First-principles data

DFT (PBEsol) predicts that a thin (110)-oriented layer of AlCr (about 11 Å thick, with Ga for the outermost Al) (remark: doubtful) has a N(E) within ~0.2 eV of EF of 0.764 states/eV per atom, a spin polarisation in the vicinity of the Fermi level of 1.61 % and a maximum local spin moment of 2.334 μB.
BLYP gives a (100)-oriented Ge3LaRu surface (I4mm, no. 107) (8.8 Å film) a N(E) within ~0.2 eV of EF of 0.526 states/eV per atom.
DFT (PBEsol) gives D022 MoNi3 (I4/mmm, no. 139) a N(E) within ~0.2 eV of EF of 0.752 states/eV per atom, an average band velocity magnitude at EF of 3.082 10⁵ m/s, an arithmetic mean of the Voigt and Reuss shear moduli of 107.7 GPa, a VRH-averaged elastic modulus E of 283.9 GPa, an elastic stiffness coefficient c11 of 350.6 GPa and an elastic stiffness coefficient c12 of 229.3 GPa.
LDA+U+SOC predicts that NdTe3 (Cmcm) has a N(E) within ~0.2 eV of EF of 0.313 states/eV per atom, a maximum local spin moment of 2.815 μB and a maximum absolute local orbital moment of 1.960 μB.